4H-SiC (space group P63mc), As on Si's site next to a vacancy of C, 4H polytype, charge +2, spin 1/2, on the hexagonal site of C and the hexagonal site of Si, about C3v symmetry, nucleus: As with 3 C at 1.95 Å, part of the defect and with the most spin by DD-PBE0 on HSE06 geometries (remark: the isotropic part lacks core polarization) -> ⁷⁵As isotropic hyperfine coupling constant a_iso 1179 MHz, b(⁷⁵As) (anisotropic hf term, A∥ = a + 2b) 87.0 MHz